In₅P₃AsSb [Cm], Inᵢ⁰, 30-atom cell, from the pure elements
functional: DFT (PBE)
E_f: 2.0 eV

SnTiS₂Se₂ [Cm], freestanding sheet, 3 layers
functional: PBE+D3(BJ)
density of states at the Fermi energy: 0.203 states/eV per atom

TiIrSi2 [Pmc21]
functional: r2SCAN+rVV10
remark: doubtful: it includes the strain energy of another functional's geometry
E_f: -0.6 eV atom⁻¹

Mg4STe3 [P3m1], Bi substituting for Te (site 2 of 3), 1 in 12
functional: r2SCAN meta-GGA
remark: doubtful: the moment doesn't fit the electron count, so bands are partly filled on this k-mesh
total magnetic moment per cell: 0.778 μB
max. atomic spin moment ms: 0.261 μB

MoHfN₂ [P6̄m2], (112̄0)-oriented surface, 3.6 Å film
functional: DFT (PBEsol)
surface energy σ: 1.6 J/m²

Nb2CIn MAX phase [P63/mmc], Mo substituting for Nb, 1 in 16
functional: r2SCAN meta-GGA
density of electronic states g(E) within roughly 0.4 eV on either side of the Fermi level: 0.435 states/eV per atom

RuTi, (110) film, about 9 Å thick, with Al for the outermost Ti
functional: DFT (PBE)
average nearest-neighbor distance: 2.573 Å
height difference Δz between the highest and lowest atoms: 6.311 Å
first-neighbor distance from a substitutional site to the film's host atoms: 2.624 Å

NaAgLi2H8N4 [C2]
functional: r2SCAN meta-GGA
remark: doubtful: it includes the strain energy of another functional's geometry
mixing enthalpy with respect to Fdd2 NaLiH₄N₂ and Fdd2 AgLiH₄N₂: 1.575 meV atom⁻¹

WSSe [P3m1]
functional: MS2
hole effective mass (harmonic mean over directions): 1.010 mₑ

Hf2Ga [I4/mcm]
functional: DFT (PBE)
a-axis lattice constant: 6.703 Å
c lattice constant: 5.295 Å
density ρ: 11.92 g/cm^3
average nearest-neighbor distance: 2.791 Å
mean bond length at the Ga site for 10-fold coordination: 2.820 Å
observed: a = 6.686, c = 5.295 Å (Al2Cu type)

Ni₃Ru [Pmmn]
functional: PET-OMat-S (machine-learned potential)
wavenumber of the lowest-lying optical phonon at the Brillouin zone centre (negative if imaginary): 134.1 cm⁻¹

Al₅Nb [P6₃22]
functional: r2SCAN meta-GGA
remark: doubtful
density of electronic states g(E) within roughly 0.4 eV on either side of the Fermi level: 0.471 states/eV per atom